First-principles data

a Dy2Mn12P7(10-10) slab in P-6 was studied in r²SCAN (remark: on the Mn2P side of (10−10), with the saddle 0.35 eV below the gas), where its NH3 dissociation barrier starting from the gas-phase molecule at the r2SCAN level equals 0.00 eV.
a ScZr2N2(01-15) slab in R-3m was studied in r²SCAN (remark: on (01−15), with the saddle 0.26 eV below the gas), where its NH3 dissociation barrier starting from the gas-phase molecule at the r2SCAN level equals 0.00 eV.
Within r²SCAN, a BaCu2Ga3(100) slab in Cmcm (remark: on the BaGa side of (100), N next to Ba, H to Ba and Ga) is found to have a NH3 dissociation barrier starting from the gas-phase molecule at the r2SCAN level of 0.08 eV, a dissociation barrier of adsorbed NH3 (r2SCAN) of 0.67 eV, an ETS for NH3 dissociation in r2SCAN of 0.077 eV and a r2SCAN energy of NH3 fragments coadsorbed on neighboring sites of -1.13 eV.
Within r²SCAN, a Ti6CN2(001) slab in C2/m (remark: on (001), with the saddle 0.88 eV below the gas) is found to have a NH3 dissociation barrier starting from the gas-phase molecule at the r2SCAN level of 0.00 eV.
a Nb4O5(201) slab in P4_2/nmc was studied in r²SCAN (remark: on (201), with the saddle 0.54 eV below the gas), where its NH3 dissociation barrier starting from the gas-phase molecule at the r2SCAN level equals 0.00 eV.
a cubic perovskite SrFeO3(100) slab was studied in r²SCAN (remark: on the FeO2 side of (100), with the saddle 0.32 eV below the gas), where its NH3 dissociation barrier starting from the gas-phase molecule at the r2SCAN level equals 0.00 eV.
a Ni4B3(101) slab in Pnma was studied in r²SCAN (remark: on the second side of (101), with the saddle 0.07 eV below the gas), where its NH3 dissociation barrier starting from the gas-phase molecule at the r2SCAN level equals 0.00 eV.
The (110) surface of La3Ni6Si2 in Im-3m was studied in r²SCAN (remark: on the LaNiSi side of (110), with the saddle 0.23 eV below the gas), where its NH3 dissociation barrier starting from the gas-phase molecule at the r2SCAN level equals 0.00 eV.
The (10-10) surface of Y4TlInSe2 in P-6m2 was studied in r²SCAN (remark: on the In side of (10−10), with the saddle 0.16 eV below the gas), where its NH3 dissociation barrier starting from the gas-phase molecule at the r2SCAN level equals 0.00 eV.
a PrZnGe(10-14) slab in P6_3/mmc was studied in r²SCAN (remark: on (10−14), with the saddle 0.09 eV below the gas), where its NH3 dissociation barrier starting from the gas-phase molecule at the r2SCAN level equals 0.00 eV.
a CaCo2Si3(100) slab in Cmcm was studied in r²SCAN (remark: on the CaSi side of (100), with the saddle 0.16 eV below the gas), where its NH3 dissociation barrier starting from the gas-phase molecule at the r2SCAN level equals 0.00 eV.
Within r²SCAN, the (111) surface of ZnGa3 in Pm-3m (remark: on (111), N next to Zn, H to Ga) is found to have a NH3 dissociation barrier starting from the gas-phase molecule at the r2SCAN level of 1.05 eV, a dissociation barrier of adsorbed NH3 (r2SCAN) of 1.40 eV and an ETS for NH3 dissociation in r2SCAN of 1.054 eV.
an alpha-Ca(111) slab was studied in r²SCAN (remark: on (111)), where its NH3 dissociation barrier starting from the gas-phase molecule at the r2SCAN level equals 0.25 eV, its dissociation barrier of adsorbed NH3 (r2SCAN) equals 0.97 eV, its ETS for NH3 dissociation in r2SCAN equals 0.248 eV and its r2SCAN energy of NH3 fragments coadsorbed on neighboring sites equals -2.33 eV.
a Hf2AsP(10-10) slab in P6_3/mmc was studied in r²SCAN (remark: on (10−10), with the saddle 0.20 eV below the gas), where its NH3 dissociation barrier starting from the gas-phase molecule at the r2SCAN level equals 0.00 eV.
Within r²SCAN, a Sc3Tl(111) slab in Pm-3m (remark: on (111), with the saddle 0.32 eV below the gas) is found to have a NH3 dissociation barrier starting from the gas-phase molecule at the r2SCAN level of 0.00 eV.
Within r²SCAN, the (110) surface of ScTiO in P4/nmm (remark: on (110), with the saddle 0.42 eV below the gas) is found to have a NH3 dissociation barrier starting from the gas-phase molecule at the r2SCAN level of 0.00 eV.